Simulation summary

Q: What does DFT-r2SCAN give for a Zn atom (bonded to 4 O; 3.84 Å from the defect) at an O vacancy (charge +2; the missing O was bonded to 1 In and 3 Zn; nearest metals Zn at 2.1 Å, In at 2.2 Å, Zn at 2.7 Å, Zn at 2.8 Å and Ga at 3.3 Å) in amorphous InGaZnO4 of low density (5.53 g/cm³) (remark: such values missed their lab check; a learned potential made the glass)?
A: The ⁶⁷Zn quadrupolar coupling constant C_Q is -16.0 MHz and the asymmetry parameter η of the electric field gradient tensor is 0.61.